Calculated properties

tetragonal InGa3Al2N6 (P-4m2), biaxially strained by -2.25% in the (110) plane / GGA-PBE / lowest optical phonon at the zone centre (negative if imaginary): 92.24 cm⁻¹
cubic NaCuO (F-43m) / SevenNet-0 (machine-learned potential) / lowest optical phonon at the zone centre (negative if imaginary): -72.47 cm⁻¹
tetragonal TiCo2Al (P4/mmm) / GGA-PBE / lowest optical phonon at the zone centre (negative if imaginary): 182.8 cm⁻¹
cubic ordered MgTe0.25Se0.75 (P-43m) / MACE-MPA-0 (machine-learned potential) / lowest optical phonon at the zone centre (negative if imaginary): 68.57 cm⁻¹
Zr8C3N5 (C2/m), C2/m order with 54% unlike pairs / GGA-PBEsol / lowest optical phonon at the zone centre (negative if imaginary): 126.3 cm⁻¹
tetragonal Mn3FeNi12 (P4/mmm) / SevenNet-l3i5 (machine-learned potential) / lowest optical phonon at the zone centre (negative if imaginary): 75.24 cm⁻¹
CdMg4O5 (I-4m2) / GGA-PBEsol / lowest optical phonon at the zone centre (negative if imaginary): 72.91 cm⁻¹ / mean electronic relative permittivity: 3.561 / long-wavelength refractive index (mean over directions): 1.887
rhombohedral SrMgSe2 (R-3m), +1.5% (0001) biaxial strain, out-of-plane dimension fixed / PBEsol+D3 / lowest optical phonon at the zone centre (negative if imaginary): 116.3 cm⁻¹
tetragonal LaAuGa3 (I-4m2) / PET-MAD-S 1.6 (machine-learned potential) / lowest optical phonon at the zone centre (negative if imaginary): 26.21 cm⁻¹
orthorhombic Nb2Ti3N5 (Immm) / PET-OMat-S (machine-learned potential) / lowest optical phonon at the zone centre (negative if imaginary): 46.16 cm⁻¹
alpha-SnO (P4/nmm), -0.75% biaxial strain in the (001) plane / PBE+D3 / lowest optical phonon at the zone centre (negative if imaginary): 104.3 cm⁻¹
tetragonal LaBiAl2O6 (P4/mmm) / GGA-PBE / lowest optical phonon at the zone centre (negative if imaginary): -118.9 cm⁻¹ / mean electronic relative permittivity: 6.057
T2-phase sodium niobium oxide / GGA-PBE (remark: doubtful) / lowest optical phonon at the zone centre (negative if imaginary): -252.3 cm⁻¹
In2S3 (R-3c) / GGA-PBE / lowest optical phonon at the zone centre (negative if imaginary): 58.36 cm⁻¹
InGaAl2O6 (Cm) / MACE-MPA-0 (machine-learned potential) / lowest optical phonon at the zone centre (negative if imaginary): 102.2 cm⁻¹
cubic K8SeO3 (Pm-3m) / GGA-PBE / lowest optical phonon at the zone centre (negative if imaginary): -49.27 cm⁻¹ / mean electronic relative permittivity: 3.321 / long-wavelength refractive index (mean over directions): 1.822 / birefringence (extraordinary less ordinary index): 0.000